revPBE+D3(BJ) predicts that orthorhombic ordered Sn0.75Ge0.25O2 in C222 has an E_mix (ref. SnO2 and GeO2, both I41/amd) of 30.29 meV/atom.